Computed values

We ran ωB97M-V/C-PCM//B3LYP-D4 on HF2⁻-mediated Si–Si scission of Si(OH)3-Si(SiH3)2GeH3 (a cluster representing SiGe) in aqueous medium (3 further explicit waters, etchant at 1 mol/L, associative path) (remark: this method missed its lab check; the change with temperature is unreliable) and found that its log10 of the Eyring rate per bond in s⁻¹ (80 °C, 1 mol/L of etchant) is 5.6.
We ran PBE0-D3(BJ)/SMD//B3LYP-D4 on the reaction of the HF2⁻ anion with SiF3–NHCH3 (model compound for SiCN) that cleaves the Si–N linkage in water (3 further explicit waters, etchant at 1 mol/L, associative path) (remark: this method missed its lab check; the change with temperature is unreliable; ωB97M-V's Si-N barriers are far below those from measured etch rates) and found that its log10 of the Eyring rate per bond in s⁻¹ (80 °C, 1 mol/L of etchant) is 4.2.
We ran DLPNO-CCSD(T)/CBS//B3LYP-D4 plus ωB97M-V/SMD solvation on the reaction of the OH⁻ anion with Si(OSiH3)F2–OSiH3 (model compound for SiO2) that cleaves the Si–O linkage in water (1 further explicit water, etchant at 1 mol/L, associative path) (remark: this method missed its lab check; the change with temperature is unreliable; with so few waters the barrier may be far off) and found that its log10 of the Eyring rate per bond in s⁻¹ (80 °C, 1 mol/L of etchant) is 3.4.
When the aqueous oxidation of the Ge-Ge bond of Ge(OH)2-Ge on an edge of a ten-atom cage cut from germanium and capped with H, as on a (100) face (a cluster model of germanium) by HO2⁻ (3 further explicit waters, etchant at 1 mol/L, multistep oxidation) is calculated with ωB97M-V/C-PCM//B3LYP-D4 (remark: this method missed its lab check; the change with temperature is unreliable; ωB97M-V's barriers for Ge and SiGe are far above those from measured etch rates), the log10 of the Eyring rate per bond in s⁻¹ (80 °C, 1 mol/L of etchant) is 2.9.
When the Al–O cleavage reaction Al(OH)2(H2O)–OSi(OH)3 + H2O2 in water (aluminum silicate cluster model, O–O bond unbroken) (3 further explicit waters, etchant at 1 mol/L, a path on which the metal first binds the new group) is calculated with DLPNO-CCSD(T)/CBS//B3LYP-D4 plus ωB97M-V/SMD solvation (remark: this method missed its lab check; the change with temperature is unreliable; the metal has fewer neighbors than in many solids, so may react far more easily than its film; the metal may hold too few waters; ωB97M-V's barriers on metals are below measured ones; forms with a further bridge, which can be much lower, were left out), the log10 of the Eyring rate per bond in s⁻¹ (80 °C, 1 mol/L of etchant) is 3.8.
We ran LC-ωPBE-D3(BJ)/SMD//B3LYP-D4 on the reaction of the OH⁻ anion with In(OH)2(H2O)–AsH2 (model compound for InAs) that cleaves the In–As linkage in water (no further explicit waters, etchant at 1 mol/L, hydrolysis) (remark: this method missed its lab check; the change with temperature is unreliable; the metal has fewer neighbors than in many solids, so may react far more easily than its film; the metal may hold too few waters; with so few waters the barrier may be far off; ωB97M-V's barriers on metals are below measured ones) and found that its log10 of the Eyring rate per bond in s⁻¹ (80 °C, 1 mol/L of etchant) is -2.5.
When the cleavage of the Si–O bond by H3PO4 in water for the Si(OH)2F-OSi(OH)3 cluster model of SiO2 (1 further explicit water, etchant at 1 mol/L, associative path) is calculated with r2SCAN-D4/SMD//B3LYP-D4 (remark: this method missed its lab check; the change with temperature is unreliable), the log10 of the Eyring rate per bond in s⁻¹ (80 °C, 1 mol/L of etchant) is 3.7 and the log10 of the Eyring rate per bond in s⁻¹ (160 °C, 1 mol/L of etchant) is 3.5.
When the oxidation of the germanium model compound GeH2(GeH3)–GeH3 at its Ge–Ge bond with AcOOH in water (3 further explicit waters, etchant at 1 mol/L, one-step oxidation) is calculated with LC-ωPBE-D3(BJ)/SMD//B3LYP-D4 (remark: this method missed its lab check; the change with temperature is unreliable; ωB97M-V's barriers for Ge and SiGe are far above those from measured etch rates), the log10 of the Eyring rate per bond in s⁻¹ (80 °C, 1 mol/L of etchant) is -14.0.
We ran PBE0-D3(BJ)/SMD//B3LYP-D4 on the aqueous oxidation of the Si-Si bond of SiH2(OH)-SiH3 (a cluster model of silicon) by H2O2 with NH3 (3 further explicit waters, etchant at 1 mol/L, its parts already together, multistep oxidation) (remark: this method missed its lab check; the change with temperature is unreliable) and found that its log10 of the Eyring rate per bond in s⁻¹ (80 °C, 1 mol/L of preassociated etchant) is 4.7.
When the aqueous scission of the gallium–oxygen bond in GaCl2(H2O)-OGa(OH)2(H2O) (a molecular model for Ga2O3) by HF in the presence of H3O⁺ (3 further explicit waters, etchant at 1 mol/L, its parts already together, a path on which the metal first binds the new group) is calculated with r2SCAN-D4/SMD//B3LYP-D4 (remark: this method missed its lab check; the change with temperature is unreliable; rough, as its top isn't a saddle; the metal has fewer neighbors than in many solids, so may react far more easily than its film; the metal may hold too few waters; ωB97M-V's barriers on metals are below measured ones; forms with a further bridge, which can be much lower, were left out), the log10 of the Eyring rate per bond in s⁻¹ (80 °C, 1 mol/L of preassociated etchant) is 9.6.
We ran ωB97M-V/C-PCM//B3LYP-D4 on the aqueous cleavage of the W-O bond of WO2(OH)-OWO2OH (a cluster model of WO3) by water (no further explicit waters, etchant at 1 mol/L, hydrolysis) (remark: this method missed its lab check; the change with temperature is unreliable; the metal has fewer neighbors than in many solids, so may react far more easily than its film; the metal may hold too few waters; ωB97M-V's barriers on metals are below measured ones; forms with a further bridge, which can be much lower, were left out) and found that its log10 of the Eyring rate per bond in s⁻¹ (80 °C, in pure water) is 4.7 and its log10 of the Eyring rate per bond in s⁻¹ (160 °C, in pure water) is 5.7.
We ran PBE0-D3(BJ)/SMD//B3LYP-D4 on the aqueous oxidation of the Si-H bond of Si(CH3)3-H (a cluster model of hydrogen-rich SiC or SiCO) by H2O2 (3 further explicit waters, etchant at 1 mol/L, one-step oxidation) (remark: this method missed its lab check; the change with temperature is unreliable; B3LYP-D4 and ωB97M-V disagree, so the saddle may be misplaced) and found that its log10 of the Eyring rate per bond in s⁻¹ (80 °C, 1 mol/L of etchant) is -7.7.
We ran LC-ωPBE-D3(BJ)/SMD//B3LYP-D4 on the aqueous cleavage of the Si-O bond of Si(OH)-O at a corner of the cube Si8O12, whose other corners bear H (a cluster model of SiO2) by acid hydrolysis with H3O⁺ (3 further explicit waters, etchant at 1 mol/L, associative path) (remark: this method missed its lab check; the change with temperature is unreliable; probably too high, as the hydronium must stay beside the bond) and found that its log10 of the Eyring rate per bond in s⁻¹ (80 °C, 1 mol/L of etchant) is -3.2 and its log10 of the Eyring rate per bond in s⁻¹ (160 °C, 1 mol/L of etchant) is -1.9.
We ran r2SCAN-D4/SMD//B3LYP-D4 on the aqueous cleavage of the Si-O bond of Si(OH)-O at a corner of the cube Si8O12, whose other corners bear H (a cluster model of SiO2) by water (helped by H3PO4) (3 further explicit waters, etchant at 1 mol/L, associative path) (remark: this method missed its lab check; the change with temperature is unreliable) and found that its log10 of the Eyring rate per bond in s⁻¹ (80 °C, 1 mol/L of etchant) is -1.5 and its log10 of the Eyring rate per bond in s⁻¹ (160 °C, 1 mol/L of etchant) is -0.9.
When Zr–O bond scission in ZrF3-OZr(OH)3, a molecular model of ZrO2, via acidic hydrolysis with H3O⁺ in water (3 further explicit waters, etchant at 1 mol/L, hydrolysis) is calculated with ωB97M-V/C-PCM//B3LYP-D4 (remark: this method missed its lab check; the change with temperature is unreliable; the metal has fewer neighbors than in many solids, so may react far more easily than its film; the metal may hold too few waters; ωB97M-V's barriers on metals are below measured ones; forms with a further bridge, which can be much lower, were left out), the log10 of the Eyring rate per bond in s⁻¹ (80 °C, 1 mol/L of etchant) is 3.1 and the log10 of the Eyring rate per bond in s⁻¹ (160 °C, 1 mol/L of etchant) is 4.9.
We ran DLPNO-CCSD(T)/CBS//B3LYP-D4 plus ωB97M-V/SMD solvation on the cleavage of the Si–O bond by HF in water for the SiF3-OSiH3 cluster model of SiO2 (no further explicit waters, etchant at 1 mol/L, associative path) (remark: this method missed its lab check; the change with temperature is unreliable) and found that its log10 of the Eyring rate per bond in s⁻¹ (80 °C, 1 mol/L of etchant) is -5.0.
When the aqueous cleavage of the Si-O bond of SiF3-OSi(OH)3 (a cluster model of SiO2) by H3PO4 (2 further explicit waters, etchant at 1 mol/L, associative path) is calculated with ωB97M-V/C-PCM//B3LYP-D4 (remark: this method missed its lab check; the change with temperature is unreliable; a lower path may exist), the log10 of the Eyring rate per bond in s⁻¹ (80 °C, 1 mol/L of etchant) is 3.4 and the log10 of the Eyring rate per bond in s⁻¹ (160 °C, 1 mol/L of etchant) is 3.0.
We ran LC-ωPBE-D3(BJ)/SMD//B3LYP-D4 on the oxidative attack of H2O2 together with HCl on the Si–Si bond of the silicon model cluster SiH2(SiH3)-SiH3 in water (3 further explicit waters, etchant at 1 mol/L, its parts already together, one-step oxidation) (remark: this method missed its lab check; the change with temperature is unreliable) and found that its log10 of the Eyring rate per bond in s⁻¹ (80 °C, 1 mol/L of preassociated etchant) is -10.8.
When the aqueous cleavage of the Si-O bond of Si((CH2)3NH2)(OH)2-OSiH3 (a cluster model of a low-k film or a silane's monolayer) by water (helped by H3PO4) (3 further explicit waters, etchant at 1 mol/L, associative path) is calculated with r2SCAN-D4/SMD//B3LYP-D4 (remark: this method missed its lab check; the change with temperature is unreliable), the log10 of the Eyring rate per bond in s⁻¹ (80 °C, 1 mol/L of etchant) is 3.2 and the log10 of the Eyring rate per bond in s⁻¹ (160 °C, 1 mol/L of etchant) is 4.8.
We ran ωB97M-V/C-PCM//B3LYP-D4 on Zr–O bond cleavage by HCl in the zirconium silicate cluster model Zr(OSiH3)2(OH)-OSiH3 in aqueous solution (3 further explicit waters, etchant at 1 mol/L, its parts already together, a path on which the metal first binds the new group) (remark: this method missed its lab check; the change with temperature is unreliable; B3LYP-D4 and ωB97M-V disagree, so the saddle may be misplaced; the metal has fewer neighbors than in many solids, so may react far more easily than its film; the metal may hold too few waters; ωB97M-V's barriers on metals are below measured ones; forms with a further bridge, which can be much lower, were left out) and found that its log10 of the Eyring rate per bond in s⁻¹ (80 °C, 1 mol/L of preassociated etchant) is 3.3.
We ran r2SCAN-D4/SMD//B3LYP-D4 on aqueous H2O2–HCl oxidation of the Ge–H bond of Ge(SiH3)3–H as a molecular model of SiGe (3 further explicit waters, etchant at 1 mol/L, its parts already together, one-step oxidation) (remark: this method missed its lab check; the change with temperature is unreliable; ωB97M-V's barriers for Ge and SiGe are far above those from measured etch rates) and found that its log10 of the Eyring rate per bond in s⁻¹ (80 °C, 1 mol/L of preassociated etchant) is 0.4.
We ran LC-ωPBE-D3(BJ)/SMD//B3LYP-D4 on the aqueous cleavage of the Ge-Se bond of GeH2(OH)-SeGeH3 (a cluster model of GeSe) by water (3 further explicit waters, in pure water, direct path with no adduct) (remark: this method missed its lab check; the change with temperature is unreliable) and found that its log10 of the Eyring rate per bond in s⁻¹ (80 °C, in pure water) is 0.5 and its log10 of the Eyring rate per bond in s⁻¹ (160 °C, in pure water) is 1.1.
When the cleavage of the Ti–O bond by H2O2 (O–O bond retained) in water for the Ti(OH)F2-OTi(OH)3 cluster model of TiO2 (3 further explicit waters, etchant at 1 mol/L, a path on which the metal first binds the new group) is calculated with PBE0-D3(BJ)/SMD//B3LYP-D4 (remark: this method missed its lab check; the change with temperature is unreliable; the metal has fewer neighbors than in many solids, so may react far more easily than its film; the metal may hold too few waters; ωB97M-V's barriers on metals are below measured ones; forms with a further bridge, which can be much lower, were left out), the log10 of the Eyring rate per bond in s⁻¹ (80 °C, 1 mol/L of etchant) is 6.3.
We ran LC-ωPBE-D3(BJ)/SMD//B3LYP-D4 on the aqueous reaction Si(OH)3-NHSi(OH)3 + HF + HCl (Si–N cleavage, silicon nitride cluster model) (3 further explicit waters, etchant at 1 mol/L, its parts already together, associative path) (remark: this method missed its lab check; the change with temperature is unreliable; ωB97M-V's Si-N barriers are far below those from measured etch rates) and found that its log10 of the Eyring rate per bond in s⁻¹ (80 °C, 1 mol/L of preassociated etchant) is 8.5.